First-principles data

- CSi3 in P-4m2, As_{C} defect, x_As = 12.5%: PBEsol lattice constant a 3.498 Å, lattice constant c 4.990 Å, mean distance from the doped site to its 4 nearest neighbours 2.435 Å, change in volume per atom 4.420 %
- CHfNNb (11-20) surface in P3m1, film 7.7 angstroms in thickness: PBE work function 3.79 eV
- C in Fd-3m, (111) surface, 6.2 Å film, hydrogen-capped: GLLB-SC theoretical band gap 6.22 eV; vs experiment: bulk C (diamond, Fd-3m): band gap 5.6 eV
- MnO4V (001) surface in P2_1/c, film 4.9 angstroms in thickness: PBE surface energy 0.64 J/m²
- LuNi2Sb2Y in P-4m2: r2SCAN hole mass (harmonic mean over directions) 0.218 m_e, highest zone-centre vibration of the computed cell 211.8 cm⁻¹, energy of mixing from LuNiSb and YNiSb in the F-43m structure 3.24 meV/atom
- Li3GaAl2O6 in C2/m, Pb substituting for Al, 1 in 6: PBEsol theoretical widest gap near the Fermi level 2.218 eV, theoretical gap between filled and empty levels 0.000 eV
- β-brass (CuZn) in Pm-3m, (110) surface, 6.3 Å film: PBE mean distance to the nearest neighbour 2.548 Å, distance between the film's outermost nuclei 4.439 Å, shortest distance between two atoms 2.529 Å
- GaP, v_{Ga}^{0} defect, 32-atom supercell, Ga-rich conditions: PBEsol formation energy 4.40 eV
- VWCN in R3m, (11-20) surface, 6.1 Å film: PBEsol density of states within about 0.2 eV of the Fermi level 0.497 states/eV per atom
- AlO3Ti (11-20) surface in R3c, film 9.8 angstroms in thickness: LDA density of states within about 0.2 eV of the Fermi level 0.448 states/eV per atom, spin polarisation near the Fermi level 89.63 %, largest spin moment on one atom 0.739 μB
- 1T-S2Sn, Sb_{Sn} defect, 1 of 9 replaced: PBE+D3(BJ) (remark: doubtful) net spin moment of the cell 0.480 μB, largest spin moment on one atom 0.065 μB
- NbSSe in P-6m2, Ta_{Nb} defect (next to 6 S), 1 of 8 replaced: PET-OMAD-S (machine-learned potential) (remark: doubtful: it includes the strain energy of another functional's geometry) substitution energy 0.02 eV
- CuPt-ordered AlAs2Ga (11-20) surface in R3m, film 8.0 angstroms in thickness: PBE electron affinity 4.13 eV
- CdHgTe3Zn in Imm2: PBEsol (remark: doubtful: the gap is so narrow that the bands may be inverted) electron effective mass 0.03 electron masses
- CoNiSi4 in P4/mmm, v_{Si}^{0} defect, vs. pure elements, 24 atoms/cell: SevenNet-0 (machine-learned potential) formation energy 0.81 eV
- distorted antiperovskite AsCa3N (001) surface, film 13.3 angstroms in thickness: PBE (remark: doubtful: it includes the strain energy of another functional's geometry) surface energy 0.91 J/m²
- Ti3Zr (0001) surface in P6_3/mmc, film 7.0 angstroms in thickness: PBE (remark: doubtful: it includes the strain energy of another functional's geometry) surface energy 1.86 J/m²
- N6Nb4TaZr in Cm: r2SCAN density 9.094 g/cm³, mean distance to the nearest neighbour 2.227 Å, lattice constant a 5.962 Å, lattice constant b 5.769 Å, lattice constant c 7.870 Å, β of the conventional cell 100.9 °
- CuPt-ordered AlInP2 (11-20) surface in R3m, film 4.0 angstroms in thickness: HSE06@PBE theoretical smallest direct gap 2.900 eV; vs experiment: Al0.5In0.5P (alloy, F-43m): smallest direct gap 2.61 eV (film, 6e+17 carriers per cm³, p-type cladding layer in laser structure, photoreflectance)
- Al3CuNi (11-20) surface in P3m1, film 8.1 angstroms in thickness: PBEsol surface energy 1.55 J/m²
- As2S3Sb2Te3 (010) surface in C2/m, film 4.0 angstroms in thickness: PBE surface energy 0.05 J/m²
- BiSbSnTe4 in R3m: rev-vdW-DF2 volume 33.3 Å³ per atom
- stishovite (O2Si), (110) slab, film 6.0 angstroms in thickness: MACE-MPA-0 (machine-learned potential) surface energy 0.76 J/m²; vs experiment: O2Si (phase not stated): mean surface energy 0.287 J/m²
- Al4As3GaSb2 in R3m: rSCAN theoretical smallest direct gap 0.401 eV